{"formula": "SiH4 adsorbed on Rh(111) precovered with hexafluoroacetylacetonate at 1.3 per nm²", "case": "1.57 nm² cell, hfac: hexafluoroacetylacetonate", "xc": "RPBE//rev-vdW-DF2", "remark": "the same calculation in rev-vdW-DF2 missed its lab check on clean surfaces; an adsorbed state may be short-lived; only a state on top of the layer, and a chemisorbed one may have been missed; it may split as it lands", "adsorption energy (negative if bound) [eV]": 0.08}
{"formula": "OH adsorbed on bare tetragonal SrTiO3(001), TiO2-ended", "case": "coverage 0.83 per nm², intact", "xc": "r2SCAN+rVV10", "remark": "not checked against measurements; a self-trapped state could be lower; the gap nearly closes, so it's sensitive to the cell and method; the real surface's reconstruction is left out", "adsorption energy (negative if bound) [eV]": -2.05}
{"formula": "O3 adsorbed on Ir(111) precovered with hexafluoroacetylacetonate at 1.9 per nm²", "case": "1.61 nm² cell, hfac: hexafluoroacetylacetonate", "xc": "rev-vdW-DF2", "remark": "this method missed its lab check on clean surfaces; the layer rearranges into a higher form than its reference, and a lower one may exist; an adsorbed state may be short-lived; it may split as it lands", "adsorption energy (negative if bound) [eV]": -2.51}
{"formula": "CH3 adsorbed at 1.8 C6H6 nm⁻² precoverage on the Si-terminated tetragonal MoSi2(112) surface", "case": "slab area 1.65 × 10⁻¹⁴ cm² per cell", "xc": "optB88-vdW//rev-vdW-DF2", "remark": "the same calculation in rev-vdW-DF2 missed its lab check on clean surfaces; an adsorbed state may be short-lived", "adsorption energy (negative if bound) [eV]": -2.58}
{"formula": "Al(N(CH3)2)3 adsorbed on Al-terminated θ-CuAl2(001) precovered with 8.2 Cl per nm²", "case": "slab area 1.83 × 10⁻¹⁴ cm² per cell", "xc": "rev-vdW-DF2", "remark": "this method missed its lab check on clean surfaces; the surface itself rearranges", "adsorption energy (negative if bound) [eV]": -0.73}
{"formula": "MoCl5 adsorbed on freestanding monolayer h-BN", "case": "molecularly adsorbed at 0.74 per nm²", "xc": "ωB97M-V//r2SCAN+rVV10", "remark": "not checked against measurements", "adsorption energy (negative if bound) [eV]": -0.62}
{"formula": "freestanding WS2 monolayer with adsorbed BF3", "case": "molecularly adsorbed at 0.72 per nm²", "xc": "r2SCAN+rVV10", "remark": "not checked against measurements", "adsorption energy (negative if bound) [eV]": -0.26}
{"formula": "Ni(CO)4 at Ni-terminated Ni2Si(100) (δ phase, b < a < c axis convention) precovered by 3.8 CO per nm²", "case": "slab area 1.05 × 10⁻¹⁴ cm² per cell", "xc": "optB88-vdW//rev-vdW-DF2", "remark": "the same calculation in rev-vdW-DF2 missed its lab check on clean surfaces; the layer rearranges into a higher form than its reference, and a lower one may exist; it may split as it lands", "adsorption energy (negative if bound) [eV]": -1.85}
{"formula": "AlMe2(OiPr) adsorbed on hydroxylated β-Ga2O3(010), with 5.8 terminal OH and 5.8 bridging OH per nm²", "case": "molecularly adsorbed at 0.73 per nm²", "xc": "r2SCAN+rVV10", "remark": "not checked against measurements; counts from the monomer, though the vapour can be largely dimers; a bond of the surface opens", "adsorption energy (negative if bound) [eV]": -2.23}
{"formula": "MoF6 adsorbed on hydroxylated m-HfO2(001), 7.6 bridging OH nm⁻²", "case": "molecularly adsorbed at 0.95 per nm²", "xc": "RPBE-D3//r2SCAN+rVV10", "remark": "not checked against measurements; at best metastable, as a reacted form is lower in r2SCAN+rVV10", "adsorption energy (negative if bound) [eV]": -0.74}
{"formula": "MoO2Cl2 adsorbed on bare GaSb(110)", "case": "coverage 0.63 per nm², intact", "xc": "RPBE-D3//r2SCAN+rVV10", "remark": "the same calculation in r2SCAN+rVV10 missed its lab check", "adsorption energy (negative if bound) [eV]": -1.12}
{"formula": "SiMe3Cl adsorbed on fluorinated monoclinic ZrO2(001), with 7.5 bridging F per nm²", "case": "molecularly adsorbed at 0.93 per nm²", "xc": "ωB97M-V//r2SCAN+rVV10", "remark": "not checked against measurements; at best metastable, as a reacted form is lower in r2SCAN+rVV10", "adsorption energy (negative if bound) [eV]": -0.85}
{"formula": "N2H4 adsorbed on Mo(321) already carrying 3.6 N(CH3)2 adsorbates per square nanometre", "case": "slab area 1.11 × 10⁻¹⁴ cm² per cell", "xc": "rev-vdW-DF2", "remark": "this method missed its lab check on clean surfaces", "adsorption energy (negative if bound) [eV]": -1.19, "change in adsorption energy from the clean surface (positive if weaker) [eV]": 0.69}
{"formula": "CO adsorbate on Ni2Al3(10-11), Al-terminated", "xc": "rev-vdW-DF2", "remark": "this method missed its lab check", "adsorption energy (negative if bound) [eV]": -1.40, "formation energy (against CH4(g), H2O(g) and H2(g)) [eV]": 1.35}
{"formula": "I adatom on Co/Si-terminated CoSi(100) at an initial Cl coverage of 8.5 nm⁻²", "case": "slab area 1.17 × 10⁻¹⁴ cm² per cell", "xc": "r2SCAN+rVV10//rev-vdW-DF2", "remark": "the same calculation in rev-vdW-DF2 missed its lab check on clean surfaces; the surface itself rearranges; the layer rearranges into a higher form than its reference, and a lower one may exist; the slab's lower magnetic state isn't used", "adsorption energy (negative if bound) [eV]": -1.26, "change in adsorption energy from the clean surface (positive if weaker) [eV]": 1.53}
{"formula": "Al(C2H5)3/RuAl(100) (Al-terminated) with 3.1 Cp/nm² preadsorbed", "case": "slab area 1.61 × 10⁻¹⁴ cm² per cell", "xc": "rev-vdW-DF2", "remark": "this method missed its lab check on clean surfaces", "adsorption energy (negative if bound) [eV]": -0.86}
{"formula": "atomic F adsorbed on Ru/Si-terminated CsCl-type RuSi(110) precovered with 15.4 F per nm²", "case": "slab area 0.97 × 10⁻¹⁴ cm² per cell", "xc": "r2SCAN+rVV10//rev-vdW-DF2", "remark": "the same calculation in rev-vdW-DF2 missed its lab check on clean surfaces; the surface itself rearranges; the layer rearranges into a lower form than its reference; an adsorbed state may be short-lived; the layer has a lower arrangement that the search missed; the search may have missed a lower arrangement of the layer; may include a further rebuilding of the surface; the layer is metastable", "adsorption energy (negative if bound) [eV]": -4.03}
{"formula": "(CH3)2NNH2 adsorbed on Ru(0001) already carrying 2.9 PF3 adsorbates per square nanometre", "case": "slab area 1.02 × 10⁻¹⁴ cm² per cell", "xc": "rev-vdW-DF2", "remark": "this method missed its lab check on clean surfaces", "adsorption energy (negative if bound) [eV]": -2.14, "change in adsorption energy from the clean surface (positive if weaker) [eV]": -0.34}
{"formula": "RhCl(CO)2 adsorbed on Si-terminated MnP-type RhSi(011) (axes b < a < c) precovered with 12.6 H per nm²", "case": "1.58 nm² cell", "xc": "RPBE//rev-vdW-DF2", "remark": "the same calculation in rev-vdW-DF2 missed its lab check on clean surfaces; the layer rearranges into a higher form than its reference, and a lower one may exist; it may split as it lands", "adsorption energy (negative if bound) [eV]": -1.07, "change in adsorption energy from the clean surface (positive if weaker) [eV]": 0.93}
{"formula": "iPrOH adsorbed on bare wurtzite ZnO(10-10)", "case": "molecularly adsorbed at 0.75 per nm²", "xc": "r2SCAN+rVV10", "adsorption energy (negative if bound) [eV]": -1.64}
{"formula": "NH2 on an otherwise clean Cu(110) surface", "case": "molecularly adsorbed at 0.93 per nm²", "xc": "vdW-DF2", "remark": "the same calculation in r2SCAN+rVV10 missed its lab check", "adsorption energy (negative if bound) [eV]": -2.61}
{"formula": "EtSH adsorbed on GaN(0001), with three Cl for every four top Ga atoms", "case": "molecularly adsorbed at 0.95 per nm²", "xc": "r2SCAN+rVV10", "remark": "not checked against measurements; the slab has an unscreened polarization field", "adsorption energy (negative if bound) [eV]": -0.28}
{"formula": "AlH(CH3)2 adsorbate on the NiAl(110) slab with mixed Al–Ni termination and a pre-existing adlayer of 3.2 CH2CHCH2 units per nm²", "case": "slab area 0.94 × 10⁻¹⁴ cm² per cell", "xc": "rev-vdW-DF2", "remark": "this method missed its lab check on clean surfaces", "adsorption energy (negative if bound) [eV]": -1.74, "change in adsorption energy from the clean surface (positive if weaker) [eV]": 0.04}
{"formula": "clean beta-phase Si3N4(0001) substrate after CO2 adsorption", "case": "molecularly adsorbed at 0.67 per nm²", "xc": "RPBE-D3//r2SCAN+rVV10", "remark": "not checked against measurements; the surface is metastable, as it has a lower form", "adsorption energy (negative if bound) [eV]": -2.85}
{"formula": "Si3H8 adsorbed on Si-terminated PtSi(011) (axes b < a < c) precovered with 15.8 Si per nm²", "case": "slab area 1.58 × 10⁻¹⁴ cm² per cell", "xc": "RPBE//rev-vdW-DF2", "remark": "the same calculation in rev-vdW-DF2 missed its lab check on clean surfaces; the search may have missed a lower arrangement of the layer", "adsorption energy (negative if bound) [eV]": 0.32, "change in adsorption energy from the clean surface (positive if weaker) [eV]": 0.02}
{"formula": "AlCl3 adsorbate on Al-terminated Al3Ta(110) bearing 8.6 Cl atoms nm⁻²", "case": "slab area 1.4 × 10⁻¹⁴ cm² per cell", "xc": "RPBE//rev-vdW-DF2", "remark": "the same calculation in rev-vdW-DF2 missed its lab check on clean surfaces; the surface itself rearranges; the layer rearranges into a higher form than its reference, and a lower one may exist; an adsorbed state may be short-lived; the layer has a lower arrangement that the search missed; may include a further rebuilding of the surface", "adsorption energy (negative if bound) [eV]": 1.58, "change in adsorption energy from the clean surface (positive if weaker) [eV]": 3.03}
{"formula": "HNMe2 adsorbed on fluorinated anatase TiO2(001), with 4.7 terminal F per nm²", "case": "coverage 0.78 per nm², intact", "xc": "RPBE-D3//r2SCAN+rVV10", "remark": "not checked against measurements; the real surface's reconstruction is left out", "adsorption energy (negative if bound) [eV]": -1.29}
{"formula": "Ni(acac)2 adsorbed on Ni/Si-terminated NiSi(111) precovered with 3.9 CH3 per nm²", "case": "1.54 nm² cell, acac: acetylacetonate", "xc": "r2SCAN+rVV10//rev-vdW-DF2", "remark": "the same calculation in rev-vdW-DF2 missed its lab check on clean surfaces", "adsorption energy (negative if bound) [eV]": -1.71, "change in adsorption energy from the clean surface (positive if weaker) [eV]": 1.15}
{"formula": "atomic Cl adsorbed on Si-terminated CoSi2(111) precovered with 0.7 iPr-dad per nm²", "case": "1.49 nm² cell, iPr-dad: 1,4-diisopropyl-1,4-diazabutadiene", "xc": "optB88-vdW//rev-vdW-DF2", "remark": "the same calculation in rev-vdW-DF2 missed its lab check on clean surfaces", "adsorption energy (negative if bound) [eV]": -3.29}
{"formula": "HfCp(NMe2)3 adsorbed on fluorinated bixbyite Y2O3(111), with 3.1 bridging F per nm²", "case": "molecularly adsorbed at 0.52 per nm²", "xc": "HSE06-D3//r2SCAN+rVV10", "remark": "not checked against measurements", "adsorption energy (negative if bound) [eV]": -2.08}
{"formula": "trisilylamine adsorbed on Ge(100)-(2×1), with one Cl on each dimer atom", "case": "molecularly adsorbed at 0.78 per nm²", "xc": "HSE06-D3//r2SCAN+rVV10", "remark": "not checked against measurements; at best metastable, as a reacted form is lower in r2SCAN+rVV10", "adsorption energy (negative if bound) [eV]": -0.46}
{"formula": "NF3 adsorbed on a free monolayer of MoS2, with one top S in 16 missing", "case": "coverage 0.72 per nm², intact", "xc": "HSE06-D3//r2SCAN+rVV10", "remark": "not checked against measurements; at best metastable, as a reacted form is lower in r2SCAN+rVV10", "adsorption energy (negative if bound) [eV]": -0.20}